KNaCu2Se2 in P-3m1 was studied in TASK, where its mean electron mass equals 0.17 m_e.
Within r²SCAN-L, CdZn₄S₂Se₃ in R3m, No. 160 is found to have a mean electron mass of 0.14 m_e.
Zn₄S₂SeTe in I4̄, No. 82 was studied in v2-sregTM, where its mean electron mass equals 0.15 m_e.
Within HSE06, barium strontium gold antimonide (BaSrAuSb) in F4̄3m, No. 216 is found to have a mean electron mass of 0.16 m_e.
Within r²SCAN+rVV10, Cu2SnO2 in C2/c is found to have a mean electron mass of 0.31 m_e.
Within rev-vdW-DF2, lithium zirconium iodide (Li₂ZrI₆) in R3̄, No. 148 (remark: doubtful) is found to have a mean electron mass of 1.52 m_e.
Within LDA, aluminum scandium oxide (AlSc₃O₆) in R3, No. 146 is found to have a mean electron mass of 2.33 m_e.
scandium indium oxide (ScInO₃) in Pna2₁, No. 33 was studied in HSE06, where its mean electron mass equals 0.37 m_e.
Within r2SCAN, Ti2Rh2BiAs in P-4m2 is found to have a mean electron mass of 0.72 m_e.
Within PBEsol, the Li-Sc-Au-Al compound LiScAuAl in F4̄3m, No. 216 is found to have a mean electron mass of 0.82 m_e.
MnScAlS₂Se₂ in P1, No. 1 was studied in TPSS, where its mean electron mass equals 2.09 m_e.
Sr₂Ca₂Mg₂AsP₃ in Cm, No. 8 was studied in HSE06, where its mean electron mass equals 0.34 m_e.
Pb3HgSe2Te2 in P3m1 was studied in vdW-DF3-opt1, where its mean electron mass equals 0.10 m_e.
cadmium indium tin oxide (CdIn₂SnO₆) in R3̄, No. 148 was studied in PBEsol+D3, where its mean electron mass equals 0.16 m_e.
YAgSeS in Cm, No. 8 was studied in r2SCAN (remark: doubtful), where its mean electron mass equals 0.79 m_e.
Within LDA, lead mercury telluride (Pb₃HgTe₄) in R3m, No. 160 (remark: doubtful) is found to have a mean electron mass of 0.49 m_e.